First-principles data

Task: estimate the DFT-PBE result for InBSb₂ in P4̄m2 (+1% equibiaxial strain in (001)) (remark: doubtful).
Answer: density of states within about 0.2 eV of the Fermi level 0.132 states/eV per atom

Q: What does rev-vdW-DF2 give for TaSi₂C₃ in Imm2 (ε_biax = +3% in the (001) plane, all other strains zero)?
A: The density of states within about 0.2 eV of the Fermi level is 0.229 states/eV per atom, the energy relative to the unstrained cell is 25.79 meV/atom and the mean in-plane stress, positive in tension is 11.16 GPa.